Calculated properties

HISS predicts that TlRbI2(11-20) [No. 160] (9.8 Å thick film) has a calculated smallest direct gap of 4.005 eV.
PET-OMAD-S (machine-learned potential) predicts that the (10-10) surface of Ta2NbP3 [R32] (9.9 Å film) has a surface energy of 2.55 J/m².
r²SCAN predicts that sulfur replacing chlorine (S_Cl) in KClF6 [No. 148] (1 of 4 replaced) has a lattice constant a of 7.285 Å, a lattice constant c of 7.199 Å and a change in volume per atom of 0.023 %.
PBEsol gives titanium replacing scandium (Ti_Sc) (site 1 of 3) in Rh4ZrSc5 [No. 123] (1 of 20 replaced) a substitution energy of 0.63 eV.
PBEsol predicts that a neutral germanium monovacancy (V_Ge) (4-fold site) in Zn4AgCa2Ge3 [No. 115] (pure-element reservoirs, 30-atom supercell) (remark: doubtful: the cell's symmetry or starting geometry may have kept it from a lower structure) has a defect formation energy of 1.93 eV.
Measurements on TeO2 (P41212) find an optical gap of 3.75 eV (α). PBEsol gives α-TeO2 a calculated widest gap near the Fermi level of 2.857 eV and a calculated gap between filled and empty levels of 2.857 eV.
HSE06 gives bromine replacing sulfur (Br_S) (site 4 of 4) in In5RbS8 [No. 12] (1 of 16 replaced) a calculated widest gap near the Fermi level of 2.136 eV and a calculated gap between filled and empty levels of 0.000 eV.
r²SCAN gives the (001) surface of YWN3 [Cmcm] (9.0 Å film) a surface energy of 1.28 J/m².
PBEsol gives a neutral Pt-on-Co antisite (site 3 of 5) in Co5Pt7 [Cm] (36-atom cell) a density of states within about 0.4 eV of the Fermi level of 1.097 states/eV per atom, a spin polarisation near the Fermi level of -37.20 %, a net spin moment of the cell of 31.57 μB and a largest spin moment on one atom of 1.897 μB.
PBEsol gives NiPd3Fe2(100) [No. 12] (11.8 Å thick film) a net moment of 1.33 μB per atom.
mBEEF gives Al2CoRh2CrTi2 [No. 115] a density of states within about 0.4 eV of the Fermi level of 0.556 states/eV per atom and a largest spin moment on one atom of 2.538 μB.
HSE06 predicts that the (001) surface of CsHS2O7 [P-1] (8.6 Å film) has an ionization potential of 8.17 eV.
r²SCAN+SOC predicts that ZnAu3Y4 [No. 123] has a density of states within about 0.4 eV of the Fermi level of 0.597 states/eV per atom.
HISS gives Cd5SSe2Te2(010) [No. 8] (8.8 Å thick film) a calculated band gap of 2.52 eV.
r²SCAN+D3(BJ) predicts that SrSeO3(100) [No. 11] (16.9 Å thick film) has an ionization potential of 5.32 eV.
HSE06 predicts that W3Ti [No. 71] has a calculated band gap of 0.00 eV.
PBEsol gives PtB2 [No. 59] a density of states within about 0.4 eV of the Fermi level of 0.312 states/eV per atom.
HISS gives the (100) surface of BaCuPS4 [I-4] (13.5 Å film) a calculated smallest direct gap of 3.942 eV.
BLYP gives Cd2Li2KCsO4 [No. 8] a calculated band gap of 1.35 eV.
HSE06 gives a neutral In vacancy (site 1 of 3) in Ca2AgIn8 [P4/mmm] (33-atom cell, from the pure elements) (remark: doubtful: it includes the strain energy of another functional's geometry) a defect formation energy of 0.64 eV.
PBEsol predicts that a neutral magnesium monovacancy (V_Mg) in Ga9ZnMg2 [No. 123] (periodic cell with 24 atoms) has a density of states within about 0.4 eV of the Fermi level of 0.366 states/eV per atom.
PBEsol+D3 gives K2SCl6 [No. 12] (remark: doubtful) a mean electron mass of 0.46 electron masses.
r²SCAN gives ZnCuAs(0001) [No. 164] (14.4 Å thick film) a mean distance to the nearest neighbour of 2.440 Å, a distance between the film's outermost nuclei of 11.89 Å and a shortest distance between two atoms of 2.386 Å.
AM05 gives Y5LaAs3P3 [No. 8] (remark: doubtful: it includes the strain energy of another functional's geometry) an energy of formation of -1.56 eV per atom.
r²SCAN predicts that PdRhIrFe [No. 99] has a lattice constant a of 2.733 Å and a lattice constant c of 7.438 Å.
GAM predicts that a neutral Ga vacancy in Sc6NiGa2 [P-62m] (27-atom cell, from the pure elements) (remark: doubtful: it includes the strain energy of another functional's geometry) has a defect formation energy of 2.66 eV.
r²SCAN predicts that Mo5WTa2N8 [No. 156] has a lattice constant a of 2.856 Å and a lattice constant c of 23.05 Å.
HSE06+D3 predicts that a nanosheet of Mo2WSn2S10 [No. 8] (1L) has a mean distance to the nearest neighbour of 2.421 Å, a height between the outermost atoms of 3.122 Å, a lattice constant a of 5.624 Å and a lattice constant b of 17.20 Å.
r²SCAN predicts that a neutral N interstitial in YCo3 [C2/m] (36-atom cell) has a density of states within about 0.4 eV of the Fermi level of 0.851 states/eV per atom, a spin polarisation near the Fermi level of -52.48 %, a net spin moment of the cell of 36.8 μB and a largest spin moment on one atom of 1.874 μB.
LDA gives Pt4Al3In3 [Cm] a density of states within about 0.4 eV of the Fermi level of 0.207 states/eV per atom.
r²SCAN+D3(BJ) gives nitrogen replacing oxygen (N_O) (next to 1 Ti) in Ti2K2O5 [No. 12] (1 of 20 replaced) a calculated widest gap near the Fermi level of 1.668 eV and a calculated gap between filled and empty levels of 1.213 eV.
PBEsol predicts that Cu2ZnGeTeSe3 [P1] has a volume of 22.7 Å³ per atom.